DFT results

Within HSE06 on r²SCAN geometries, a Zn atom (bonded to 4 O; 3.73 Å from the defect) at interstitial H (charge -1; as a hydroxyl; nearest metals Zn at 2.4 Å, Zn at 2.4 Å, Zn at 2.5 Å, In at 2.7 Å and Ga at 2.8 Å) in amorphous InGaZnO4 (a-InGaZnO4) (remark: such values missed their lab check; a learned potential made the glass; metals trap two of the electrons, and in HSE06 such forms are almost never as stable as charge +1; includes a lasting rearrangement of the glass) is found to have a ⁶⁷Zn quadrupole coupling C_Q (eQV_zz/h) of 23.7 MHz.

Within r²SCAN+rVV10//rev-vdW-DF2, the reaction CH2NH2* → CH2NH* + H* on Co/Si-terminated CoSi2(110) (remark: not checked against measurements) is found to have a reaction energy with each species adsorbed separately of -0.03 eV.

Within RPBE, Cl in fcc Cu at the Σ = 11 symmetric tilt boundary, GB plane (332), rotation axis [1-10] (one solute atom per 1.20 nm²) (remark: only its sign in r2SCAN was checked against measurements) is found to have a solute-induced change in the work of separation per solute atom in the Rice-Wang model, solute staying where cleavage leaves it (negative = embrittling) of -1.98 eV.

Within transition-state theory on optB88-vdW//r²SCAN+rVV10 (no better than guessing on published processes), the initial uptake of tricarbonyl(trimethylenemethane)ruthenium after the inhibitor acetylacetone (enol) (100 Pa; a layer with a one-molecule gap in each cell wherever it stays) on clean Pt(111) surface versus an a-SiO2 surface with 4.1 OH groups per nm² (precursor at 10 Pa) (remark: r2SCAN+rVV10 missed its lab check on sticking probabilities; first steps on ideal surfaces, not a film's selectivity; one patch of a glass that a learned potential made; the limits are for a further step that takes 1 s or no time; the reference surface relaxed to a lower form; the slab has a lower form; this approach missed its lab check on selectivity; uptake on Pt(111) may be too high) is found to have a log10 uptake-rate ratio, Pt(111) over SiO2, at 250 °C (lower bound) of 4.7, a log10 uptake-rate ratio, Pt(111) over SiO2, at 350 °C (lower bound) of 1.6, an upper bound for the uptake rate on Pt(111) relative to that on SiO2, as log10, at 250 °C of 6.9 and an upper bound for the uptake rate on Pt(111) relative to that on SiO2, as log10, at 350 °C of 8.7.

the aqueous cleavage of the Si-N bond of Si(SiH3)(NH2)2-NHSiH3 (a cluster model of silicon-rich nitride) by HF (3 further explicit waters, etchant at 1 mol/L, associative path) was studied in ωB97M-V/SMD//B3LYP-D4 (remark: this method missed its lab check), where its electronic energy ΔE of the product complex referenced to the free reactants equals -143.1 kJ mol⁻¹.

Substitutional nitrogen on the oxygen site in m-hafnium oxide (charge +4, at a 3-fold site of O, C1 symmetry, local vibrational mode: the highest of 2) was studied in r2SCAN meta-GGA (remark: its lab check passed, but had no case like this), where its mode frequency (harmonic) equals 1110 1/cm and its harmonic vibrational frequency with the defect's ¹⁴N replaced by ¹⁵N equals 1088 1/cm.

Within DFT (PBEsol), wurtzite AlN with B on 12.5% of the cation sites (stress-free, one quasi-random Al42B6N48 cell) is found to have a stiffened longitudinal acoustic velocity along c of 11.03 km/s.

Within r²SCAN+rVV10, Pt adatom on a free-standing 1T-ZrS2 monolayer containing a single top-layer S vacancy (at the transition state for passing through) is found to have a height above the mid-plane of the sheet of 0.11 angstrom, a Pt Bader charge of -0.89 e, a site-projected moment of Pt (Hirshfeld scheme) of 0.00 μB, a total spin moment M_tot of 0 μB, a shortest platinum–zirconium distance of 2.49 angstrom and a deformation energy, E_def, of the 2D sheet of 1.28 eV.

One CO2 molecule in glassy SiO2 of low density (at one cell's lowest site, centred 3 Å from the nearest atom of the undisturbed glass, closest contact C to O 3.01 Å) was studied in PBE0-D3(BJ) on r²SCAN+rVV10 geometries (remark: not checked against measurements; the glass is a bond-switching model), where its incorporation energy E_inc (free-gas reference, negative means bound) equals -0.39 eV.

A C atom (in C4MoO4; bonded to O and Mo; one of 3 alike) of reacted Mo(CO)6 (split into C4MoO4 (on Ir) and 2 × CO (on Ir)) on adsorbate-free Ir (111) facet (coverage 0.98 per nm²) was studied in PBEsol ΔSCF on r²SCAN+rVV10 geometries (remark: not checked against measurements; other products may be lower), where its chemical shift ΔE_b of the C 1s photoelectron line after adding the work function of the surface without adsorbates, taking C attached to O and Mo in gas-phase Mo hexacarbonyl as zero equals -2.15 eV.

The reaction N-H* + Hf(MeCp)2Me(OMe) → N-Hf(MeCp)2(OMe)* + CH4 (Hf(MeCp)2Me(OMe) = methoxo(methyl)bis(methylcyclopentadienyl)hafnium) at a full inhibitor layer of acetylacetone (enol) (bound by Hacac + NH2* → C5H7O2* + NH3; 3.4 per nm²), less one molecule per cell, on amorphous Si3N4, surface groups: 4.3 NH2/nm² + 4.3 NH/nm² (1.16 nm² cell) was studied in rev-vdW-DF2//r²SCAN+rVV10 (remark: not checked against measurements; an unconfirmed saddle; its edge-sharing tetrahedra may be unusually reactive; one patch of a glass that a learned potential made; the slab has a lower form), where its apparent barrier (transition state vs. separated reactants) equals 1.41 eV, its E_TS − E_IS, with the adsorbed state as initial state (IS) equals 2.21 eV and its shift of the transition-state energy by the inhibitor, inhibited less uninhibited surface, each at its best site equals 1.23 eV.

Within LAK on r²SCAN geometries, an O atom (neighbours Ga at 1.93 Å (which has 6 O), Ga at 1.97 Å (5 O), Ga at 2.20 Å (4 O), In at 2.21 Å (6 O); 3.07 Å from the defect) at an O vacancy holding one H (charge 0; as H on metal; the missing O was bonded to 2 In and 1 Ga; nearest metals In at 1.8 Å, Ga at 1.9 Å, In at 2.4 Å, Ga at 3.2 Å and Ga at 3.3 Å) in amorphous indium gallium oxide with an atomic In:Ga ratio of 1:2 (remark: not checked against measurements; a learned potential made the glass; it may ionize in a larger cell; this form is never the stable one in HSE06) is found to have an isotropic component of the ¹⁷O hyperfine tensor of -50.9 MHz, a principal value of A(¹⁷O) with the smallest magnitude of -41.6 MHz, an intermediate-magnitude ¹⁷O A-tensor principal component of -41.7 MHz and a ¹⁷O hyperfine tensor eigenvalue of greatest magnitude of -69.4 MHz.

Within HSE06 hybrid DFT, rutile tantalum dioxide (r2SCAN structure) (remark: the lattice has imaginary phonons at 295 K in one or more functionals) is found to have a specific Sharvin conductance, (001) plane of 0.819 ×10¹⁵ S/m², a specific Sharvin conductance, (100) plane of 0.287 ×10¹⁵ S/m², a specific Sharvin conductance, (110) plane of 0.289 ×10¹⁵ S/m², a specific Sharvin conductance, (101) plane of 0.746 ×10¹⁵ S/m² and a specific Sharvin conductance, (111) plane of 0.698 ×10¹⁵ S/m².

Within r2SCAN meta-GGA, a freestanding (111) thin film (t = 0.94 nm) of scandium trialuminide (Al3Sc) (Pm-3m) (4 atomic layers, 300 K, current along [10-1]) (remark: not checked against measurements) is found to have a Sharvin conductance per unit width of 6.10 G₀/nm, a Sharvin conductance per unit cross section G_Sh/A of 0.501 ×10¹⁵ S/m², a conductance per unit cross section relative to bulk in the ballistic limit of 0.876 and a bulk-normalized conductivity (CRTA, same τ as bulk) of 0.435.

Within r²SCAN+rVV10, tetragonal (P42/nmc) HfO2 with Sc on 12.5% of the cation sites and Nb on 12.5% of the cation sites (stress-free, one quasi-random Hf24Sc4Nb4O64 cell) (remark: the tetragonal cell is distorted, and is tetragonal only on average) is found to have an average transverse effective charge Z*_T of Sc of 4.03 e, an average transverse effective charge Z*_T of Hf of 5.30 e, an average transverse effective charge Z*_T of Nb of 6.04 e and an average transverse effective charge Z*_T of O of -2.62 e.

An N atom (in C6H18N3Si; bonded to 2 C and Si, and to Ru of the surface; one of 2 alike) of reacted SiH(NMe2)3 (split into C6H18N3Si (on Ru) and H (on Ru)) on adsorbate-free Ru (0001) facet (coverage 0.99 per nm²) was studied in RPBE ΔSCF on r²SCAN+rVV10 geometries (remark: its lab check passed, but had no case like this; other products may be lower), where its BE(N 1s) relative to the Fermi edge with single-line experimental calibration equals 399.07 eV.

Within r²SCAN-D4/SMD//B3LYP-D4, the aqueous reaction CH3C(O)OOH + SiH3(GeH3) → CH3COOH + SiH2(OH)(GeH3) (undissociated molecules at 1 mol/L in pure water, no explicit solvent) (remark: checked against only a few measurements) is found to have a reaction Gibbs energy Δ_rG at 25 °C of -397.0 kJ mol⁻¹.

The band of the Si-H stretch of SiH bonded to three Si (one mode per cell) at the reacting site after the step SiH2CH3* → SiH* + CH4(g) (at two bonded surface atoms (Si-SiH2CH3 and Si-H)) on Si(110) with adsorbed H covering the rest of the surface (1.3 nm² cell) was studied in r²SCAN+rVV10 (remark: not checked against measurements; this method's intensities are noisy on Si and Ge, and weak ones by twofold or more; the product may have lower forms), where its IR intensity per cell from the dynamic dipole normal to the surface equals 5.7 km/mol.

Within HSE06 on r²SCAN+rVV10 geometries, B3-type ZnO with cation-site occupancies of 25% Na and 25% Ga (stress-free, one quasi-random Zn24Na12Ga12O48 cell) (remark: not checked against measurements) is found to have a VBM relative to wurtzite, aligned at the anions of -0.09 eV and a conduction-band offset relative to the wurtzite phase, aligned at the anions of -0.02 eV.

Within r²SCAN-D4/SMD//B3LYP-D4, the NH2OH + Ge(OH)2(GeH3)2 reaction yielding Ge(OH)2(GeH3)(ONH2) + GeH4 in water (undissociated molecules at 1 mol/L in pure water, no explicit solvent) (remark: checked against only a few measurements) is found to have a reaction Gibbs energy Δ_rG at 25 °C of -18.7 kJ mol⁻¹.

Within HSE06-D3(BJ)//r²SCAN+rVV10, the reaction Ru(dmbd)(CO)3 → Ru(dmbd)(CO)2* + CO (Ru(dmbd)(CO)3 = tricarbonyl(2,3-dimethylbutadiene)ruthenium) on amorphous WO3 with 4.1 OH/nm² (model of the native oxide on W) (1.46 nm² cell) (remark: r2SCAN+rVV10 missed its lab check on barriers; a lower path may exist; one patch of a glass that a learned potential made) is found to have an E_TS − E_IS, with the adsorbed state as initial state (IS) of 1.53 eV and an apparent barrier (transition state vs. separated reactants) of 0.82 eV.

The reaction H(g) + H* → H2(g) (abstraction by a radical) at a surface P atom on H-covered 2×2 InP(001) surface (one H on each dimer, 1.39 nm² cell) was studied in RPBE//r²SCAN+rVV10 (remark: not checked against measurements), where its energy of the separated products relative to the separated reactants equals -1.40 eV, its reaction energy excluding product desorption (separated reactants to adsorbed products) equals -1.36 eV and its desorption energy of the volatile product equals -0.04 eV.

Within r²SCAN+rVV10, wurtzite AlN with 66.7% Ga on the cation sublattice (stress-free, one quasi-random Ga32Al16N48 cell, lowest unconstrained path found for polarization reversal in 48 formula units) is found to have a saddle-point volume per cation site of 22.51 Å^3, a c/a at the transition state of 1.640 and a theoretical bandgap (at the transition state) of 2.9 eV.

Within LAK + Boltzmann transport with a constant mean free path, Mg2Ni3Si Laves phase (r2SCAN structure) (remark: the same calculation in r2SCAN missed its lab check; a component's sign depends on the scattering that is assumed; so anisotropic that a polycrystal's value can lie far from the mean) is found to have an ordinary R_H at 295 K (H ∥ a, low-field limit, negative if electron-like) of 1.85 ×10⁻¹⁰ m³/C, a low-field ordinary Hall coefficient R_H at 295 K for B ∥ c of 6.93 ×10⁻¹⁰ m³/C and an ordinary Hall effect (OHE) coefficient averaged over orientations at 295 K (weak field, negative for electrons) of 3.54 ×10⁻¹⁰ m³/C.

One CO molecule in non-crystalline Si4O5N2 (at one cell's lowest site, centred 2.69 Å from the nearest atom of the undisturbed glass, closest contact C to O 2.78 Å) was studied in rev-vdW-DF2 on r²SCAN+rVV10 geometries (remark: not checked against measurements; a learned potential made the glass; for the intact gas, which may also react with the glass), where its incorporation energy E_inc (free-gas reference, negative means bound) equals -0.05 eV.

the gas-phase reaction TeH(OH) → Te + H2O was studied in ωB97M(2)//PBE0-D3(BJ) (remark: not checked against measurements; the products need a change of spin), where its enthalpy of activation at 298 K (one step) equals 169.5 kJ mol⁻¹.

gaseous SiF3(Me-amd) (name: (N,N'-dimethylacetamidinato)trifluorosilane) was studied in B2GP-PLYP-D3(BJ)//ωB97X-D3(BJ) (remark: not checked against measurements; the ion is at best metastable), where its vertical photodetachment energy of the anion equals 1.29 eV.

Within r²SCAN+rVV10, the monoclinic P21/c phase of ZrO2 with 12.5% of its cations replaced by cerium atoms grouped on neighbouring sites (stress-free, Zr28Ce4O64 cell) is found to have a monoclinic angle of 98.8 degrees and a volume/cation of 35.98 Å^3.

Within rev-vdW-DF2, the reaction CHNH* → CNH* + H* on Sc/Si-terminated ScSi(010) (axes c < a < b) (remark: not checked against measurements) is found to have a reaction energy with each species adsorbed separately of 0.02 eV.

Nb5B6 (Cmmm) (r2SCAN structure, axes a < c < b) was studied in HSE06 hybrid DFT, where its specific Sharvin conductance, (001) plane equals 0.556 ×10¹⁵ S/m², its specific Sharvin conductance, (100) plane equals 0.608 ×10¹⁵ S/m², its specific Sharvin conductance, (010) plane equals 0.562 ×10¹⁵ S/m², its specific Sharvin conductance, (110) plane equals 0.608 ×10¹⁵ S/m², its specific Sharvin conductance, (101) plane equals 0.571 ×10¹⁵ S/m² and its specific Sharvin conductance, (011) plane equals 0.555 ×10¹⁵ S/m².

Within HSE06 hybrid DFT, oxygen interstitial (O_i) in a-In-Ga-Zn-O with In:Ga:Zn = 5:1:6 (at a site where it rests at charge 0 as a peroxide ion, with O bonded to Ga at 1.88 Å, Zn at 1.98 Å, and O bonded to Zn at 1.98 Å, Zn at 2.01 Å, Fermi level at the conduction band minimum, against ½O2) (remark: a learned potential made the glass; not checked against measurements, and a related check on crystals missed; one site in one model; includes a lasting rearrangement of the glass) is found to have an E^f (q = -2) of -0.69 eV.

wurtzite AlN with 8.33% La on the cation sublattice ((0001) film at +2% biaxial strain, one quasi-random Al44La4N48 cell) was studied in r²SCAN+rVV10 (remark: not checked against measurements), where its stiffened longitudinal acoustic velocity along c equals 9.46 km/s.